Simulation summary

ordered Sn₀.₃₇₅Ge₀.₆₂₅ [P4̄m2, No. 115], Sb_Ge (next to 2 Ge and 2 Sn), 1 in 20 by optPBE-vdW => density of states N(E) averaged over approximately EF ± 0.4 eV 0.137 states/eV per atom
Hf3Rh2In3 [P31m], Zn substituting for In, 1 in 18 by HSE06 => density of states N(E) averaged over approximately EF ± 0.4 eV 0.351 states/eV per atom
Cu₂Ge₂Np [I4/mmm, No. 139], Ni_Cu, 1 in 10 by GGA-PBEsol (remark: doubtful) => density of states N(E) averaged over approximately EF ± 0.4 eV 1.461 states/eV per atom, spin polarisation near the Fermi level 80.06 %, net μ_spin per cell 19.06 μ_B
AgNi₂Te₃ [P3̄m1, No. 164] by r2SCAN+rVV10 => density of states N(E) averaged over approximately EF ± 0.4 eV 0.316 states/eV per atom